{"formula": "free-standing ZrO2 slab (parent phase: polar orthorhombic Pca21, orientation: (100), cation layers: 6)", "case": "polar axis [001], 2 added O (peroxo) per side per 26 Å² cell", "xc": "r²SCAN+rVV10", "remark": "not checked against measurements", "spacing between cation layers 1 and 2 (counted from the surface, mean of both faces) [Å]": 2.642, "spacing between cation layers 2 and 3 (counted from the surface, mean of both faces) [Å]": 2.654, "spacing between cation layers 3 and 4 (counted from the surface, mean of both faces) [Å]": 2.650}
{"formula": "unsupported 5-cation-layer Hf0.5Zr0.5O2 (-111) slab cleaved from the monoclinic P21/c phase", "case": "clean (1×2) slab, Hf planes alternating with Zr planes", "xc": "r²SCAN+rVV10", "remark": "not checked against measurements", "spacing between cation layers 1 and 2 (counted from the surface, mean of both faces) [Å]": 3.162, "spacing between cation layers 2 and 3 (counted from the surface, mean of both faces) [Å]": 3.151}
{"formula": "free-standing rutile (P42/mnm) TiO2(100) slab with 6 cation layers", "case": "2×2 slab, coverage of 1 NH3 per 54 Å² on each face", "xc": "r²SCAN+rVV10", "remark": "not checked against measurements", "spacing between cation layers 1 and 2 (counted from the surface, mean of both faces) [Å]": 2.249, "spacing between cation layers 2 and 3 (counted from the surface, mean of both faces) [Å]": 2.336, "spacing between cation layers 3 and 4 (counted from the surface, mean of both faces) [Å]": 2.271}
{"formula": "free-standing HfO2 slab (parent phase: polar orthorhombic Pca21, orientation: (101), cation layers: 12)", "case": "polar c axis, bare surfaces", "xc": "r²SCAN+rVV10", "remark": "not checked against measurements; it may have no barrier to the lower form; only metastable", "spacing between cation layers 1 and 2 (counted from the polarization's positive face) [Å]": 1.358, "spacing between cation layers 2 and 3 (counted from the polarization's positive face) [Å]": 2.025, "spacing between cation layers 3 and 4 (counted from the polarization's positive face) [Å]": 1.760, "spacing between cation layers 4 and 5 (counted from the polarization's positive face) [Å]": 1.846, "spacing between cation layers 5 and 6 (counted from the polarization's positive face) [Å]": 1.831, "spacing between cation layers 6 and 7 (counted from the polarization's positive face) [Å]": 1.839}
{"formula": "free-standing θ-Al2O3(001) slab (C2/m) with 6 cation layers", "case": "indexed using lattice parameters 11.8, 2.9 and 5.6 Å, applied biaxial strain of +2%, nothing adsorbed", "xc": "r²SCAN+rVV10", "remark": "not checked against measurements", "spacing between cation layers 1 and 2 (counted from the surface, mean of both faces) [Å]": 2.893, "spacing between cation layers 2 and 3 (counted from the surface, mean of both faces) [Å]": 2.815, "spacing between cation layers 3 and 4 (counted from the surface, mean of both faces) [Å]": 2.563}
{"formula": "free-standing rutile (P42/mnm) GeO2(101) slab with 7 cation layers", "case": "adsorbate-free", "xc": "r²SCAN+rVV10", "remark": "not checked against measurements", "spacing between cation layers 1 and 2 (counted from the surface, mean of both faces) [Å]": 2.407, "spacing between cation layers 2 and 3 (counted from the surface, mean of both faces) [Å]": 2.417, "spacing between cation layers 3 and 4 (counted from the surface, mean of both faces) [Å]": 2.406}
{"formula": "a free-standing (10-10) film of 6 cation layers cut from wurtzite (P63mc) GaN", "case": "2×1 cell, with 2 NH3 taken up on each face per 33 Å² cell", "xc": "r²SCAN+rVV10", "remark": "not checked against measurements", "spacing between cation layers 1 and 2 (counted from the surface, mean of both faces) [Å]": 2.770, "spacing between cation layers 2 and 3 (counted from the surface, mean of both faces) [Å]": 2.757, "spacing between cation layers 3 and 4 (counted from the surface, mean of both faces) [Å]": 2.755}